First-principles data

compound & space group & method & result \\
\hline
RhIn2 & I4/mcm & PBEsol+DMFT & maximum long-time d-shell magnetic moment in the paramagnetic phase 0.049 μ_B; maximum equal-time d-shell moment 1.141 μ_B; quasiparticle mass renormalization 1.054 \\
ordered In0.25Ga0.75N & Pmm2, #25 & SevenNet-0 (machine-learned potential) & cell volume per atom 12.7 Å^3/atom \\